Simulation summary

MgCrVO4 in Imma by r2SCAN+U → calculated density 4.31 g cm⁻³, decomposition energy (negative if stable) 5 meV per atom
Ag2CdSnSe3S in Cm by r2SCAN+rVV10 → calculated density 5.58 g cm⁻³, decomposition energy (negative if stable) 18 meV per atom, cohesive energy per atom 3.18 eV atom⁻¹
Zr2TaC2 in C2/c by r2SCAN meta-GGA → calculated density 8.71 g cm⁻³, decomposition energy (negative if stable) 48 meV per atom, cohesive energy per atom 7.73 eV atom⁻¹, total DOS at the Fermi energy 0.32 per eV per atom
Hf2N (dihafnium nitride) in Pnnm by r2SCAN meta-GGA → calculated density 13.41 g cm⁻³, decomposition energy (negative if stable) 5 meV per atom, cohesive energy per atom 7.19 eV atom⁻¹, total DOS at the Fermi energy 0.38 per eV per atom
Sr2Fe4GeP3 in Amm2 by r2SCAN meta-GGA → calculated density 5.16 g cm⁻³, decomposition energy (negative if stable) 56 meV per atom, cohesive energy per atom 4.25 eV atom⁻¹, total DOS at the Fermi energy 0.51 per eV per atom
TiSnF6 in Fm-3m by r2SCAN meta-GGA → calculated density 3.01 g cm⁻³, decomposition energy (negative if stable) 49 meV per atom, cohesive energy per atom 4.81 eV atom⁻¹
Sc6Te2Se in P-62m by r2SCAN meta-GGA → calculated density 5.15 g cm⁻³, decomposition energy (negative if stable) 29 meV per atom, cohesive energy per atom 4.47 eV atom⁻¹, total DOS at the Fermi energy 0.38 per eV per atom
RbKS in Pnma by r2SCAN+rVV10 → calculated density 2.74 g cm⁻³, decomposition energy (negative if stable) -22 meV per atom, cohesive energy per atom 2.88 eV atom⁻¹
beta-magnesium molybdate in C2/m by r2SCAN meta-GGA → calculated density 3.81 g cm⁻³, decomposition energy (negative if stable) -46 meV per atom, cohesive energy per atom 5.61 eV atom⁻¹
YFe2Si2 in I4/mmm by r2SCAN meta-GGA → calculated density 5.47 g cm⁻³, decomposition energy (negative if stable) -33 meV per atom, cohesive energy per atom 5.14 eV atom⁻¹, total DOS at the Fermi energy 0.27 per eV per atom
BaCa2MgSi2O8 in P-3 by r2SCAN meta-GGA → calculated density 4.08 g cm⁻³, decomposition energy (negative if stable) -8 meV per atom, cohesive energy per atom 6.12 eV atom⁻¹
K3CoCl5 in Pnma by r2SCAN+U+rVV10 → calculated density 2.41 g cm⁻³, decomposition energy (negative if stable) 5 meV per atom